Calculated properties

With SevenNet-0 (machine-learned potential), we obtain for tetragonal Pt4Cu3Sn in I4/mmm a G_VRH of 46.00 GPa, a Young's modulus E in the Hill approximation of 127.8 GPa, a single-crystal elastic constant C11 of 255.3 GPa, a single-crystal elastic constant C12 of 165.5 GPa, a single-crystal elastic constant C13 of 171.7 GPa and a single-crystal elastic constant C33 of 216.8 GPa.